ZrHfS4 [P2/m], -2% uniaxial strain along [010] by r²SCAN+D3(BJ) (remark: without LO-TO splitting) -> highest Γ-point phonon frequency 352 cm⁻¹
KClF6 [R-3] by SevenNet-l3i5 (machine-learned potential) (remark: doubtful; without LO-TO splitting) -> highest Γ-point phonon frequency 558 cm⁻¹
AlNbTaTi [F-43m], on the lattice of TiTaMoAl by r²SCAN -> nearest-neighbor distance averaged over all atoms 2.767 Å, avg. NN distance at the Nb site (8 neighbors) 2.767 Å
Rb2SnBrCl3I2 [Fmm2] by HSE -> volume per atom 37.1 Å^3/atom